{"formula": "non-crystalline RuO2 skin on Ru(0001) carrying 3.8 OH groups per nm² (native oxide of ruthenium, modelled)", "case": "full inhibitor layer of (dimethylamino)trimethylsilane (bound by SiMe3(NMe2) + H* → SiC3H9* + C2H7N), 1.57 nm² slab cell, inhibitor loading 2.5 molecules/nm²", "xc": "r2SCAN+rVV10", "remark": "one patch of a glass that a learned potential made", "average length of the Si–O bonds anchoring the molecules to the surface [Å]": 1.68, "mean Bader charge of the largest adsorbed fragment of a molecule [e]": 0.88, "change in the cell's dipole moment from the uninhibited surface (positive if its positive end points outward) [e Å]": 0.54}